Calculated properties

Calculations on Cu2HgO4 [No. 141] with r²SCAN yield an elastic constant (C11) of 176 GPa, an elastic constant (C12) of 36.8 GPa, an elastic constant (C13) of 40.4 GPa, an elastic constant (C33) of 67.5 GPa, an elastic constant (C44) of 16.6 GPa and an elastic constant (C66) of 1.3 GPa.
Calculations on KC3O4N3 [C2/m] with r²SCAN yield an electron density of states mass of 2.1 m_e, an effective density of conduction states at 300 K of 7.7e+19 per cm³, a distance to the next conduction band of 0.60 eV, a hole mass of 1.3 m_e, a hole density of states mass of 1.3 m_e and an effective density of valence states at 300 K of 3.8e+19 per cm³.
Calculations on C6H10N4O [No. 2] with r2SCAN+rVV10 yield an electron density of states mass of 9.2 m_e, an effective density of conduction states at 300 K of 7e+20 per cm³, a distance to the next conduction band of 0.00 eV, a hole mass of 7.3 m_e, a hole density of states mass of 8.0 m_e and an effective density of valence states at 300 K of 5.6e+20 per cm³.
With r²SCAN, we obtain for Mg3Ga13 [No. 38] a plasma frequency of 6.92 eV, a rms Fermi velocity of 9.72 ×10⁵ m/s, a resistivity times mean free path of 10.7 ×10⁻¹⁶ Ω m², a lowest plasma frequency of 6.75 eV, a highest plasma frequency of 7.05 eV and a resistivity times mean free path along best axis of 10.5 ×10⁻¹⁶ Ω m².